First-principles data

- the gas-phase dissociative ionization e⁻ + YCl3(CO) → YCl2(CO) + Cl⁺ + 2 e⁻: ωB97M-V//ωB97X-D3(BJ) (remark: not checked against measurements) thermodynamic threshold (T = 0 K) 18.12 eV
- dissociative ionization of gaseous NiI by electron impact to give Ni + I⁺ + 2 e⁻: B2GP-PLYP-D3(BJ)//ωB97X-D3(BJ) (remark: not checked against measurements; includes a large, rough spin-orbit shift) thermodynamic threshold (T = 0 K) 13.18 eV